DFT-r2SCAN run on tetragonal Ba2In7Ge (space group P-4m2) finished: electrons per atom (filled shells, Ge 4s) = 1.6, band centre from the Fermi level (filled shells, Ge 4s) = -7.95 eV, electrons per atom (filled shells, Ge 4p) = 2.8, band centre from the Fermi level (filled shells, Ge 4p) = -2.71 eV
DFT-r2SCAN run on tetragonal ErNi2Ge2 (space group I4/mmm) finished: nearest neighbours (Ni–Ge) = 2.33 Å, nearest neighbours (Er–Ge) = 3.10 Å
r²SCAN+rVV10 run on tetragonal K2IF (space group P4/nmm) finished: mean Bader charge (K) = 0.85 e, mean Bader charge (I) = -0.81 e, mean Bader charge (F) = -0.88 e
DFT-r2SCAN run on tetragonal Y2MgRh3Ge4 (space group P-4m2) finished: permittivity at 633 nm (ε1) = -4.3, permittivity at 633 nm (ε2) = 11
DFT-r2SCAN run on tetragonal MnPd7Te2 (space group I4/mmm) finished: bulk modulus = 131 GPa
DFT-HSE06 run on orthorhombic Mg2RuH4 (space group Cmcm) finished: theoretical least direct gap = 2.96 eV, theoretical band gap with spin-orbit coupling = 1.63 eV
r²SCAN+U+rVV10 run on RbCdNiCl6 (space group C2) finished: electron density of states mass = 12 m_e, effective density of conduction states at 300 K = 1e+21 per cm³, distance to the next conduction band of its spin = 1.77 eV, hole mass = 16 m_e, hole density of states mass = 15 m_e, effective density of valence states at 300 K = 1.4e+21 per cm³
r²SCAN+rVV10 run on Rb5GaBr6 (space group C2/m) finished: electron density of states mass = 1.3 m_e, effective density of conduction states at 300 K = 3.8e+19 per cm³, distance to the next conduction band = 0.33 eV, hole mass = 7.4 m_e, hole density of states mass = 8.5 m_e, effective density of valence states at 300 K = 6.2e+20 per cm³